First-principles data

We ran DFT-r2SCAN on a sheet of Ge18S18AsSe17 (remark: doubtful) and found that its E_vac − EF is 3.93 eV.
We ran SOGGA on the Sc2AgGa(110) surface (P4/mmm) (thickness t = 7.0 Å) and found that its E_vac − EF is 3.69 eV.
We ran PBEsol+D4 on the Li2UN2(11-20) surface (P-3m1) (thickness t = 3.4 Å) and found that its E_vac − EF is 2.55 eV.
We ran DFT-PBEsol on the (10-10) surface of NiCu5 (P-3m1) (6.5 Å film) and found that its E_vac − EF is 4.73 eV.
We ran r²SCAN+SOC on the Zr3InC(110) surface (C2/m) (thickness t = 8.4 Å) and found that its E_vac − EF is 3.41 eV.
When the NiAs-type CoS(10-10) surface (thickness t = 14.3 Å) is calculated with DFT-HSE06, the E_vac − EF is 5.17 eV. In the lab, CoS (P63/mmc) shows a work function of 4.21 eV (powder, UPS).
We ran DFT-r2SCAN on the ordered Nb2W0.5Mo2.5(110) surface (P4/mmm) (thickness t = 6.8 Å) and found that its E_vac − EF is 4.62 eV.
We ran DFT-PBEsol on the Mg3Zr4(0001) surface (P6_3/m) (thickness t = 12.4 Å) and found that its E_vac − EF is 4.08 eV.
When the Nb2V3Al(10-10) surface (P6_3/mmc) (thickness t = 12.7 Å) is calculated with DFT-HSE06, the E_vac − EF is 3.93 eV.
We ran rev-vdW-DF2 on the Nb2MoZn(110) surface (P4/mmm) (thickness t = 6.9 Å) and found that its E_vac − EF is 4.92 eV.
When the HfMnIr2(110) surface (Fm-3m) (thickness t = 6.7 Å) is calculated with DFT-r2SCAN, the E_vac − EF is 4.61 eV.
We ran BLYP on the Ti3Al(001) surface (Pmmn) (thickness t = 10.1 Å) and found that its E_vac − EF is 2.54 eV.
When a (010) film of GdSi (approximately 8 Å thick, with La on the outermost Gd sites) is calculated with DFT-r2SCAN, the E_vac − EF is 2.39 eV.
When the V4WRu(110) surface (P4/mmm) (thickness t = 8.4 Å) is calculated with DFT-PBEsol, the E_vac − EF is 4.79 eV.
We ran DFT-PBEsol on a (100) film of Co2PtNi3Al6 (~12 Å thick ({102} of the parent tetragonal lattice)) and found that its E_vac − EF is 4.83 eV.
We ran DFT-PBEsol on a (110) film of Ti4CuZn (approximately 10 Å thick, with Au on the outermost Cu sites) (remark: doubtful: the cells may be in different spin or electronic states, so their differences needn't come from the stated change) and found that its E_vac − EF is 4.13 eV.
When the V7W2Mo2(100) surface (C2/m) (thickness t = 16.2 Å) is calculated with HSE03, the E_vac − EF is 3.41 eV.
We ran DFT-r2SCAN on a (010) film of YPd6Zn5 (about 12 Å thick ({110} on the underlying tetragonal axes)) and found that its E_vac − EF is 4.39 eV.
When a (100) film of SrInP (about 7 Å thick, orientation given in the ordered crystal's axes, with calcium in place of the outermost strontium) is calculated with DFT-HSE06, the E_vac − EF is 4.00 eV.
When the (10-10) surface of Zr2Ga (P63/mmc) (8.3 Å film) is calculated with DFT-HSE06, the E_vac − EF is 3.78 eV.
We ran DFT-HSE06 on the TlFeSe2(100) surface (C2/m) (thickness t = 15.4 Å) (remark: not the ground state; doubtful) and found that its E_vac − EF is 4.11 eV.
When the LaNiCuAl2(100) surface (P4/nmm) (thickness t = 4.2 Å) is calculated with DFT-HSE06, the E_vac − EF is 2.86 eV.
We ran HSEsol on the CaIrIn4(001) surface (Pmma) (thickness t = 14.9 Å) and found that its E_vac − EF is 3.55 eV.
When the NbCo2(10-10) surface (P6_3/mmc) (thickness t = 4.1 Å) is calculated with DFT-r2SCAN (remark: doubtful), the E_vac − EF is 3.88 eV.
We ran SOGGA on the Pt2CuZn(100) surface (I4/mmm) (thickness t = 4.0 Å) and found that its E_vac − EF is 5.20 eV.
We ran DFT-HSE06 on the MoIr5Al4(101) surface (P4/mmm) (thickness t = 5.7 Å) and found that its E_vac − EF is 4.10 eV.
When the (001) surface of VMo4 (C2/m) (8.0 Å film) is calculated with r²SCAN+SOC, the E_vac − EF is 3.96 eV.
We ran HISS on the Nb2CoNi3(10-10) surface (P6_3/mmc) (thickness t = 4.1 Å) (remark: doubtful) and found that its E_vac − EF is 3.92 eV.
When the ZrTa2C(100) surface (Cmmm) (thickness t = 7.2 Å) is calculated with DFT (LDA), the E_vac − EF is 4.15 eV.
We ran LDA+SOC on the (11-20) surface of HfAuAl (P-6m2) (6.6 Å film) and found that its E_vac − EF is 4.69 eV.
When the La3Au2Ag3(10-10) surface (P-62m) (thickness t = 19.3 Å) is calculated with DFT-HSE06, the E_vac − EF is 3.05 eV.
When the WRh2(010) surface (Pnma) (thickness t = 6.5 Å) is calculated with DFT-r2SCAN, the E_vac − EF is 5.01 eV.